With DFT (PBE), we obtain for the (110) surface of D03 Fe3Co [Fm-3m] (4.0 Å film) a mean distance to the nearest neighbour of 2.387 Å, a distance between the film's outermost nuclei of 2.138 Å and a shortest distance between two atoms of 2.363 Å.
With DFT (PBE), we obtain for the (110) surface of TiNiSi [F-43m] (3.9 Å film) a mean distance to the nearest neighbour of 2.283 Å, a distance between the film's outermost nuclei of 1.952 Å and a shortest distance between two atoms of 2.232 Å.